First-principles data

With r²SCAN, we obtain for Ag2BeGeSe4 (I-4) a density of 5.53 g/cm^3, a decomposition energy ΔEd (compound minus competing phases) of 8 meV atom⁻¹ and an E_coh of 3.36 eV/atom. Calculations on orthorhombic BaCd2O3 (Imm2, No. 44) with r²SCAN yield a density of 7.08 g/cm^3, a decomposition energy ΔEd (compound minus competing phases) of 20 meV atom⁻¹ and an E_coh of 3.89 eV/atom.